Computed values

ZrAlFe4 (Pmma, no. 51), (110)-layered antiferromagnetic order by DFT-PBEsol => electronic density of states near the Fermi level (within about 0.4 eV) 1.367 states/eV per atom, maximum local spin moment 0.936 Bohr magnetons, energy difference E − E(FM start) 113.7 meV per Fe atom